formula & case & theory & remark & Bader charge on Si at the site of attack [e] & Bader charge of the leaving oxygen [e] \\
\hline
a-SiOCN (11 at.% H, Si$_{40}$O$_{40}$N$_{18}$C$_{10}$H$_{14}$ supercell) & reaction Si-O + HCl → Si-Cl + H-O of one molecule with one Si-O bond, at one 1.6 Å bond picked as typical, with the attacked Si bonded to 4 O, and the leaving O to 2 Si at an angle of 142° to the bond, before the molecule comes & r²SCAN+rVV10 & the glass is a bond-switching model & 3.25 & -1.63 \\